Calculated properties

transition-state theory on HSE06-D3(BJ)//r2SCAN+rVV10 run on a-SiO2 with an OH site density of 4.1 sites/nm², reaction CH3O3S* + H2O → MeSO3H + OH* at a full inhibitor layer of methanesulfonic acid (bound by MeSO3H + OH* → CH3SO3* + H2O; 3.4 per nm²), surface cell area 1.45 nm², p = 10 Pa (remark: r2SCAN+rVV10 missed its lab check on layers' densities and losses; one patch of a glass that a learned potential made; the loss may only thin the layer; the slab has a lower form) finished: log10 of the net rate per site in s⁻¹ at 150 °C, ignoring competing reactions = -5.9, log10 of the net rate per site in s⁻¹ at 250 °C, ignoring competing reactions = -4.8, log10 of the net rate per site in s⁻¹ at 350 °C, ignoring competing reactions = -4.0, log10 of the net rate per site in s⁻¹ at 450 °C, ignoring competing reactions = -3.5